Formula, Case, Method, Remark, Result
"Ir–ring bond cleavage in adsorbed Ir(cyclo[CCH2CH2CHCHCH2CH2CH]) on Ir(211), giving Ir* and cyclo[CCH2CH2CHCHCH2CH2CH]*", -, rev-vdW-DF2, this method missed its lab check; a much lower path may exist, reaction barrier measured from the adsorbed reactant 1.82 eV
"I-transfer step from adsorbed SiHI2 to the Mo(111) surface, SiHI2* → SiHI* + I*", -, rev-vdW-DF2, this method missed its lab check; the saddle is mainly another motion than the bond's breaking; a reactant or product has no intact minimum; further bonds break past the saddle, reaction barrier measured from the adsorbed reactant 0.03 eV
reaction Ru(chd)(CO)3* → Ru(cyclo[CH2CHCHCHCHCH])(CO)3* + H* on Ru(0001) precovered with 7.5 CO per nm², "1.59 nm² cell, chd: 1,3-cyclohexadiene", r2SCAN+rVV10//rev-vdW-DF2, "the same calculation in rev-vdW-DF2 missed its lab check on clean surfaces' barriers; the barrier may be too high, as the path starts above the reactants' lowest state", reaction barrier measured from the adsorbed reactant 1.62 eV; reverse activation barrier from the separately adsorbed products 1.44 eV; transition-state energy relative to the gas-phase reactant -2.39 eV
the reaction Ti(CH3)(NH3)Cl3* → Ti(NH3)Cl3* + CH3* on N/Ti-terminated TiN(100), -, rev-vdW-DF2, this method missed its lab check, reaction barrier measured from the adsorbed reactant 1.31 eV
"H-transfer step from adsorbed NH2NH to the Ni(111) surface, NH2NH* → NHNH* + H*", -, r2SCAN+rVV10//rev-vdW-DF2, the same calculation in rev-vdW-DF2 missed its lab check, reaction barrier measured from the adsorbed reactant 1.46 eV
reaction (Cp)* → CHCHCHCHCH* on Rh(111) precovered with 4.0 CO per nm², A = 1.01 nm², RPBE//rev-vdW-DF2, -, "reaction barrier measured from the adsorbed reactant 1.23 eV; reverse activation barrier from the adsorbed product 0.62 eV; transition-state energy relative to that on the clean surface, both referenced to the gas phase -0.06 eV"
CH2CCHC(a) → CH2CCC(a) + H(a) on NiSi(111)-Ni/Si, -, r2SCAN+rVV10//rev-vdW-DF2, the same calculation in rev-vdW-DF2 missed its lab check, reaction barrier measured from the adsorbed reactant 1.46 eV
"H-transfer step from adsorbed CH3CHCH to the W(110) surface, CH3CHCH* → CH3CCH* + H*", -, r2SCAN+rVV10//rev-vdW-DF2, the same calculation in rev-vdW-DF2 missed its lab check; the saddle is mainly another motion than the bond's breaking, reaction barrier measured from the adsorbed reactant 0.00 eV
SiF2_ads → SiF_ads + F_ads on silicon-terminated NbSi2(10-12), -, optB88-vdW//rev-vdW-DF2, the same calculation in rev-vdW-DF2 missed its lab check, reaction barrier measured from the adsorbed reactant 0.53 eV; transition-state energy relative to the gas-phase reactant -1.23 eV
surface reaction CH3N(ads) → CH3(ads) + N(ads) on ε-TaN(10-11) with N termination, -, optB88-vdW//rev-vdW-DF2, the same calculation in rev-vdW-DF2 missed its lab check, reaction barrier measured from the adsorbed reactant 1.51 eV
the reaction SiHCl* → SiH* + Cl* on Si-terminated tetragonal MoSi2(112), -, r2SCAN+rVV10//rev-vdW-DF2, the same calculation in rev-vdW-DF2 missed its lab check, reaction barrier measured from the adsorbed reactant 0.34 eV
CH3CH2CH2CH3_ads → CH3CH2CH2CH2_ads + H_ads on aluminum-terminated Al3Ti(110), -, r2SCAN+rVV10//rev-vdW-DF2, the same calculation in rev-vdW-DF2 missed its lab check, reaction barrier measured from the adsorbed reactant 1.68 eV; transition-state energy relative to the gas-phase reactant 1.35 eV